{"compound": "BeCdSn2As4", "space_group": "I-4", "method": "PBEsol", "volume [Å³/atom]": 24.7}
{"compound": "10H-SiC", "space_group": "P3m1, No. 156", "system": "under biaxial strain of +1% in the (10-10) plane, other dimensions fixed", "observed": "unstrained SiC (4H, P63mc): static permittivity = 10.3", "method": "r2SCAN", "static dielectric constant": 10.0}
{"compound": "calcium gallium oxide (Ca3Ga2O6)", "space_group": "I4/mmm, No. 139", "method": "LDA", "volume [Å³/atom]": 11.9}
{"compound": "ordered Zr0.25Ti0.75Au", "space_group": "P4mm, No. 99", "method": "r2SCAN", "lattice constant a [Å]": 4.790, "lattice constant c [Å]": 6.152, "density [g/cm³]": 12.03, "mean distance to the nearest neighbour [Å]": 2.762}
{"compound": "nickel niobium telluride (NiNbTe)", "space_group": "P3m1, No. 156", "system": "at the lattice parameters of NiSbTe", "method": "r²SCAN+rVV10", "magnetic moment [μB/atom]": 0.33}
{"compound": "tantalum tungsten boride (TaW2B6)", "space_group": "R-3m, No. 166", "system": "under uniaxial strain of -0.5% in the [11-20] direction", "method": "r2SCAN", "remark": "without LO-TO splitting", "highest zone-center phonon [cm-1]": 908}
{"compound": "Mo2RuNi", "space_group": "P4/mmm", "method": "OFR2", "density of states within about 0.2 eV of the Fermi level [states/eV per atom]": 0.627, "mean Fermi velocity [10⁵ m/s]": 5.132}
{"compound": "magnesium lanthanum yttrium nitride (MgLa2YN)", "space_group": "P4/mmm, No. 123", "system": "at the lattice parameters of MgLa2InN", "method": "PBEsol+SOC", "density of states within about 0.2 eV of the Fermi level [states/eV per atom]": 1.092}